Simulation summary

r2SCAN+rVV10 predicts that the band of the symmetric Al-F stretch of F bonded to two Al (mixed with the skeletal bend at Al bonded to three F and three O; one mode per cell) on fluorinated α-Al2O3(0001), with 15.3 bridging F per nm² (1.4 nm² cell) (remark: not checked against measurements; less sure, as it couples to atoms that were held) has an IR band intensity per simulation cell (electric field along the surface normal) of 740 km/mol.
HSE06 hybrid DFT predicts that a substitutional Zn impurity at the Cu site paired with a substitutional Zn impurity at the Cu site in cuprite (cuprous oxide) (most stable geometry for each charge state) (remark: the pair may not be bound; not checked against measurements) has a relaxation volume in charge state +2 with the Fermi level at the valence band maximum of 4.4 Å^3, a trace of the relaxation volume tensor for q = +2, E$_F$ at the CBM of 12.1 Å^3, a minimum dE_f/dε over defect orientations for biaxial tensile strain in the (001) plane, q = +2, E$_F$ at the VBM of -18 meV/%, an upper bound over defect orientations of the formation energy change per unit tensile biaxial strain in the (001) plane, charge +2, Fermi level at VBM of -5 meV/%, a rate of change of the formation energy with uniaxial-stress tensile strain along [110], q = +2, Fermi energy at the valence band edge, lowest value over orientations of -13 meV/% and an upper limit over orientations of the formation energy vs. tensile strain slope, uniaxial stress along [110], charge +2, Fermi energy at the valence band edge of 0 meV/%.
RPBE//rev-vdW-DF2 gives the reaction MoH2(EtCp)2* → MoH2(cyclo[C(CH2CH2)CHCHCHCH])(EtCp)* + H* on Mo(110) precovered with 9.1 O per nm² (cell cross-section 1.75 nm^2) (remark: an adsorbate's ring lies on the surface, and has nearly left its metal) an activation energy (E$_a$) relative to the adsorbed reactant state of 1.45 eV.
ωB97M-V/SMD//B3LYP-D4 predicts that aqueous Ge-O scission with HCl as the etching species (GeH(SiH$_3$)$_2$-OH cluster for SiGe) (explicit solvation by 3 extra waters, 1 molar etchant in preassociated form, associative channel) (remark: this method missed its lab check) has a ΔE‡_elec(gas) contribution to ΔG‡ (25 °C) of -46.1 kJ/mol, a solvation contribution to the Gibbs free energy of activation (implicit solvent, 25 °C) of 11.9 kJ/mol, a ΔZPE term of the free-energy barrier ΔG‡ at 25 °C of -0.5 kJ/mol, a thermal enthalpy component of the free energy barrier at 25 °C of 1.4 kJ/mol and a ΔG‡ − ΔH‡ at 25 °C (entropic term, −TΔS‡) of 49.1 kJ/mol.
rev-vdW-DF2 predicts that atomic chlorine adsorbed on the Si-terminated (111) surface of CoSi$_2$ with 5.4 preadsorbed cobalt atoms per nm² (cell cross-section 1.12 nm^2) has a shortest Cl–Co bond length between adsorbate and surface of 2.36 angstrom.
ωB97X-D3(BJ) predicts that the gas-phase oxidative addition Rh(hfac)(CO) + N2H4 → Rh(hfac)(NH2)2(CO) (hfac: hexafluoroacetylacetonate) has an entropy of reaction at 298 K and 1 bar of -170.4 J/(mol K) and a ZPE contribution to the enthalpy of reaction of 0.2 kJ/mol.
ωB97X-D3(BJ) predicts that gaseous SbH2(NEt2)⁺ (doublet, cation of: (diethylamido)dihydridoantimony) (remark: the ion is at best metastable) has a Hirshfeld partial charge on antimony of 0.48 e, a Hirshfeld net atomic charge of each hydrogen atom bonded only to the central antimony atom of -0.01 e, a total Hirshfeld charge of the N(C2H5)2 fragment of 0.56 e, a Hirshfeld N$_α$ − N$_β$ for the Sb atom of 0.05, a Hirshfeld spin population of each monatomic H ligand on the central Sb of 0.03 and a sum of Hirshfeld atomic spin populations over the diethylamido ligand of 0.91.
LAK ΔSCF on r2SCAN geometries gives a Ti atom (bonded to 5 N at 1.93 to 2.13 Å; 2.2 Å from the defect's centre; in the electrode's outer plane) at an O vacancy (1.9 Å into the amorphous Ta2O5 from the electrode's outer plane) in a stack of sandwich of non-crystalline Ta$_2$O$_5$ between TiN(001) slabs (oxygen content raised by 5.2 atoms per nm²) (remark: atoms' shifts narrowly missed their lab check; one small model of the interface; a lower structure may be missing) a Ti 2p3/2 BE (vs. E$_F$, calibrated to one measured line) of 455.51 eV and a Ti 2p binding energy shift with respect to the average peak position within the electrode without the defect of 0.59 eV.